According to LDA+U, MgSrO2 (space group Cmcm, no. 63) has a me* of 0.35 m₀.

According to PET-MAD-S 1.6 (machine-learned potential), Ti6Ta (space group I4/mmm, no. 139) has a V/N of 17.4 Å³/atom.

At the TASK level, Mg4CdSnS6 (space group P2/m) (on the lattice of Mg4CdZnS6) shows a me* of 0.38 m₀.

At the DD-RSH-CAM level, C7H10O5 (space group P2_1, no. 4) (under 0.5 GPa pressure) shows a theoretical E_gap of 9.55 eV.

According to MACE-MPA-0 (machine-learned potential), Ge2Si5C5Sn2 (space group R3m) (remark: without LO-TO splitting) has a highest phonon wavenumber at q = 0 (without LO–TO splitting) of 740 cm⁻¹.

According to PBEsol+DMFT, Pt6MnTa (space group P4/mmm, no. 123) has a largest long-lived d-shell local moment in the paramagnetic state of 4.081 μB and a largest instantaneous d-electron local moment of 4.160 μB.

According to SevenNet-l3i5 (machine-learned potential), SrOsFeO6 (space group P-31m) (remark: not the ground state) has a V/N of 14.1 Å³/atom.

According to MACE-MPA-0 (machine-learned potential), ZnLi3Sc4 (space group P4/mmm, no. 123) has a heat of formation of 0.06 eV atom⁻¹.

According to r²SCAN-L, CuTaNbSb3 (space group I212121) (remark: doubtful: it includes the strain energy of another functional's geometry) has a heat of formation of -0.11 eV atom⁻¹.

According to TPSS, rhombohedral CuScO2 has a me* of 0.70 m₀.

According to DFT-PBEsol, In4Al8Fe9 (space group P1, no. 1) ((100) in-plane biaxial strain of +2.25%, no out-of-plane cell relaxation) has a mean distance to the closest neighbouring atom of 2.499 Å, a minimum first-shell coordination distance d_min of In of 2.577 Å and a longest center-to-vertex distance in the In coordination polyhedron of 3.344 Å.

At the DFT (LDA) level, SnCoO3 (space group R-3, no. 148) ([0001] axis strained uniaxially by -2%) shows an electronic DOS in a window of about ±0.2 eV centered on the Fermi energy of 0.896 states/eV per atom, an electron spin polarization in an energy window around EF of -99.72 % and a largest single-site spin moment (m_max) of 2.543 μB.

According to PBEsol+D3, Ga2SiSe (space group I-42d) (+4.5% shear strain between [100] and [001]) has a median optical transition energy of 3.366 eV, a strain energy per atom of 6.267 meV per atom and a stress in shear of 1.950 GPa.

According to DFT-HSE06, Mn2MgNP (space group Cmcm, no. 63) has a theoretical E_gap of 0.00 eV.

According to DFT-PBEsol, CuAu7 (space group Cmmm, no. 65) has a D_calc of 18.30 g/cm3, a mean distance to the closest neighbouring atom of 2.720 Å, an a of 7.285 Å, a unit-cell parameter b of 12.31 Å, a lattice parameter c of 2.917 Å and an avg. NN distance at the Au site (12 neighbors) of 2.879 Å.

According to DFT-r2SCAN, SnGaCuSe4 (space group I-4, no. 82) has a heat of formation of -0.51 eV atom⁻¹.

According to GW (G₀W₀@r²SCAN), RuRb4O4 (space group C2/m, no. 12) has a theoretical E_gap of 2.29 eV.

At the optB86b-vdW level, InScO3 (space group Pmn2_1, no. 31) (remark: doubtful: it includes the strain energy of another functional's geometry) shows a heat of formation of -2.59 eV atom⁻¹.

At the DFT-PBEsol level, ZnCoC4N4Se4 (space group I-4) shows a D_calc of 3.059 g/cm3, a mean distance to the closest neighbouring atom of 1.496 Å, an a of 10.99 Å, a lattice parameter c of 4.888 Å and an avg. NN distance at the Zn site (4 neighbors) of 2.472 Å.

At the DFT-PBEsol level, SnRhTe (space group P2_1/c, no. 14) ((010) in-plane biaxial strain of +3%, no out-of-plane cell relaxation) shows a strain energy per atom of 27.10 meV per atom and an avg. in-plane stress (+ = tension) of 6.216 GPa.

At the rMS-RPBEl level, Lu2C (space group P-3m1) shows a heat of formation of -0.34 eV atom⁻¹.

According to RPA@PBEsol, WMo2Ni (space group P4/mmm) (remark: doubtful: it includes the strain energy of another functional's geometry) has a heat of formation of 0.18 eV atom⁻¹.

At the DFT-r2SCAN level, stannite Cu2CdGeSe4 (space group I-42m) (+1% biaxial strain in the (001) plane) shows a strain perpendicular to the (001) plane of -1.332 %.

According to vdW-DF2, La4PdCuZn2 (space group P-6m2) has a heat of formation of -0.37 eV atom⁻¹.